Computed values

| Formula | Symmetry | Case | Method | Remark | Ionization energy [eV] |
|---|---|---|---|---|---|
| PtTeCl2 | - | neutral tellurium-site vacancy in a sheet, supercell size: 32 atoms | WC | - | 6.46 |
| MgLa2MnO6 | R-3 | (11-20) surface, 5.5 Å film | r²SCAN | - | 5.85 |
| RaSr2S3 | P-3m1 | (11-20) surface, film 8.7 angstroms in thickness | GGA-PBEsol | - | 4.05 |
| Na2PdCl6 | R-3 | two-dimensional (2D) nanosheet, thickness of 2 layers | r2SCAN+D3(BJ) | - | 8.13 |
| β-Ni2P2O7 | - | (110) surface, film 5.0 angstroms in thickness | PBEsol+SOC | not the ground state | 6.55 |
| Be2CdSe3 | Fdd2 | (010) surface, film 17.4 angstroms in thickness | PBEsol+D3 | - | 5.71 |
| TlF | Pmmn | (010) surface, film 17.8 angstroms in thickness | HSE | - | 6.16 |
| Ga2V2O7 | C2/m | (010) surface, 12.8 Å film | r²SCAN | - | 5.11 |
| CuTa2O6 | P-1 | (001) surface, film 17.8 angstroms in thickness | HSE12s | not the ground state | 6.89 |
| Li2TaO3 | C2/m | (010) surface, film 13.2 angstroms in thickness | TASK | - | 3.24 |
| InBiTe2 | R3m | (11-20) surface, 13.1 Å film | GGA-PBEsol | - | 4.47 |
| CuHgInTe3 | Cm | (010) surface, 4.4 Å film | r²SCAN | - | 4.89 |
| Zn3STe2 | Imm2 | (010) surface, film 12.4 angstroms in thickness | r²SCAN | - | 5.44 |
| Cd5SSeTe3 | Cm | (010) surface, film 6.7 angstroms in thickness | TM | - | 5.50 |
| LaH2I | P-3m1 | sheet, 2 layers | rev-vdW-DF2 | - | 6.15 |
| NbMo2Se6 | - | neutral selenium-site vacancy (next to 1 Mo and 2 Nb) in a sheet, supercell size: 27 atoms | HSE | doubtful | 5.73 |